Simulation summary

Calculations on a Si atom (bonded to 4 O at 1.57 to 1.67 Å; 3.0 Å from the defect's centre; 4.5 Å into the amorphous SiO2 from the electrode's outer plane) at Mg on Si's site (3.2 Å into the amorphous SiO2 from the electrode's outer plane) in a stack of Mo(110)/a-SiO2/Mo(110) stack with 1.8 extra O atoms per nm² with LAK ΔSCF on r2SCAN geometries (remark: atoms' shifts narrowly missed their lab check; one small model of the interface; the stack has a lower, rebuilt form; includes a wider rearrangement of the stack; the oxide's binding energies are probably too high) yield a Si 2p BE (vs. E_F, calibrated to one measured line) of 103.29 eV.
Calculations on the mean line of the regular Si atoms inside the amorphous SiO2 in a stack of amorphous SiO2/rutile SnO2(101) interface with r2SCAN ΔSCF on HSE06 geometries (remark: one small model of the interface) yield a core-level Si 2p binding energy (from the valence band maximum of rutile SnO2, calibrated to one measured line) of 100.60 eV.